Simulation summary

r2SCAN+rVV10 gives a C atom (bonded to O and 2 C; one of 2 alike) of intact adsorbed acetylacetone (enol) on hydroxylated monoclinic HfO2(001), with 7.6 bridging OH per nm² (coverage 0.95 per nm²) (remark: at best metastable, as a reacted form is lower) a length of the C–O bond of 1.27 Å, a shortest C–C bond length of 1.42 Å, a longest C–C bond length of 1.50 Å and a vertical position with respect to the top non-H surface atom prior to adsorption of 2.1 Å.